[HSE06 hybrid DFT] fluorite cerium(IV) oxide, tungsten incorporated on the cerium sublattice (W_Ce): nearest-neighbour distance dNN of W (neighbour: O), charge +2 = 1.81 Å, distance of the W atom from the lattice site, charge +2 = 0.03 Å, nearest-neighbour distance dNN of W (neighbour: O), charge +1 = 1.80 Å, distance of the W atom from the lattice site, charge +1 = 0.06 Å
[DD-RSH-CAM] cubic dysprosium(III) oxide, tungsten incorporated on the dysprosium sublattice (W_Dy), substitutional site 8a, coordination number 6 with O ligands, mean bond length at the site 2.28 Å: nearest-neighbour distance dNN of W (neighbour: O), charge +3 = 1.92 Å, distance of the W atom from the lattice site, charge +3 = 0.00 Å, nearest-neighbour distance dNN of W (neighbour: O), charge +2 = 1.98 Å, distance of the W atom from the lattice site, charge +2 = 0.00 Å, nearest-neighbour distance dNN of W (neighbour: O), charge +1 = 2.04 Å, distance of the W atom from the lattice site, charge +1 = 0.00 Å
[DD-RSH-CAM] ordered Hf0.5Zr0.5O2 [P-1], tungsten interstitial (W_i), ordered alloy: nearest-neighbour distance dNN of W (neighbour: O), charge +6 = 1.85 Å, nearest-neighbour distance dNN of W (neighbour: O), charge +5 = 1.89 Å, nearest-neighbour distance dNN of W (neighbour: O), charge +4 = 1.94 Å, nearest-neighbour distance dNN of W (neighbour: O), charge +3 = 2.04 Å, nearest-neighbour distance dNN of W (neighbour: O), charge +2 = 2.05 Å, nearest-neighbour distance dNN of W (neighbour: O), charge +1 = 2.09 Å